Tetrakis(ethylmethylamido)hafnium adsorbed on a full inhibitor layer of trimethoxy(propyl)silane (bound by Si(nPr)(OMe)3 + H* → SiC5H13O2* + CH4O; 2.5 per nm²), less one molecule per cell, on OH-terminated amorphous HfO2 (6.7 OH nm⁻²) (slab cell with a surface area of 1.19 nm²) was studied in r2SCAN+rVV10 (remark: not checked against measurements; crowded by its periodic images; one patch of a glass that a learned potential made), where its molecular adsorption energy (negative if bound) equals -0.99 eV.

Methoxo(methyl)bis(methylcyclopentadienyl)hafnium adsorbed on a full inhibitor layer of butylphosphonic acid (bound by BuPO3H2 → PC4H10O3* + ½ H2; 5.7 per nm²) on bare Ru(0001) (1.57 nm² cell) was studied in r2SCAN+rVV10 (remark: not checked against measurements; the reference layer relaxed to a lower form), where its molecular adsorption energy (negative if bound) equals -0.67 eV.

Within rev-vdW-DF2//r2SCAN+rVV10, MoCl5 adsorbed on a full inhibitor layer of acetone (bound by acetone → C3H5O* + ½ H2; 4.6 per nm²), less one molecule per cell, on Mo(110) (clean surface) (slab cell with a surface area of 1.54 nm²) (remark: not checked against measurements; the inhibitors move aside, over an unknown barrier) is found to have a molecular adsorption energy (negative if bound) of -4.26 eV.

Within HSE06-D3(BJ)//r2SCAN+rVV10, MoCl5 adsorbed on a full inhibitor layer of (dimethylamino)trimethylsilane (bound by SiMe3(NMe2) → SiC3H9* + C2H6N*; 0.7 per nm²) on dried amorphous SiO2, with strained, exposed Si and 1.4 free OH per nm² (1.45 nm² cell) (remark: not checked against measurements; one patch of a glass that a learned potential made; the slab has a lower form) is found to have a molecular adsorption energy (negative if bound) of -0.99 eV.

MoCl5 adsorbed on a full inhibitor layer of isopropanol (bound by iPrOH → C3H7O* + ½ H2; 4.0 per nm²), less one molecule per cell, on W(110) (clean surface) (slab cell with a surface area of 1.48 nm²) was studied in optB88-vdW//r2SCAN+rVV10 (remark: not checked against measurements; its electronic state is in doubt), where its molecular adsorption energy (negative if bound) equals -4.55 eV.

Within r2SCAN+rVV10, bis(ethylbenzene)molybdenum adsorbed on a full inhibitor layer of acetylacetone (enol) (bound by Hacac + NH2* → C5H7O2* + NH3; 3.4 per nm²) on amorphous Si3N4 with 4.3 NH2 and 4.3 NH per 100 Å² of surface (slab cell with a surface area of 1.16 nm²) (remark: not checked against measurements; one patch of a glass that a learned potential made; the slab has a lower form) is found to have a molecular adsorption energy (negative if bound) of -0.85 eV.

Acetylacetone (enol) adsorbed on Cu native-oxide surrogate, Cu2O(100) with 5.6 bridging OH per square nanometer (slab cell with a surface area of 1.43 nm²) was studied in r2SCAN+rVV10 (remark: not checked against measurements), where its molecular adsorption energy (negative if bound) equals -0.90 eV.

Bis(ethylcyclopentadienyl)ruthenium adsorbed on a full inhibitor layer of benzotriazole (bound by benzotriazole → C6H4N3* + ½ H2; 4.7 per nm²), less one molecule per cell, on Cu(111) (clean surface) (slab cell with a surface area of 1.48 nm²) was studied in r2SCAN+rVV10 (remark: not checked against measurements), where its molecular adsorption energy (negative if bound) equals -0.69 eV.

Within rev-vdW-DF2//r2SCAN+rVV10, (ethylcyclopentadienyl)(pyrrolyl)ruthenium adsorbed on OH-terminated amorphous Al2O3 (7.2 OH nm⁻²) (slab cell with a surface area of 1.11 nm²) (remark: not checked against measurements; one patch of a glass that a learned potential made; the slab has a lower form) is found to have a molecular adsorption energy (negative if bound) of -1.84 eV.

Tricarbonyl(trimethylenemethane)ruthenium adsorbed on a full inhibitor layer of acetylacetone (enol) (bound by Hacac → C5H7O2* + ½ H2; 3.4 per nm²), less one molecule per cell, on clean (100)-oriented TiN surface (slab cell with a surface area of 1.78 nm²) was studied in optB88-vdW//r2SCAN+rVV10 (remark: not checked against measurements; its electronic state is in doubt), where its molecular adsorption energy (negative if bound) equals -0.50 eV.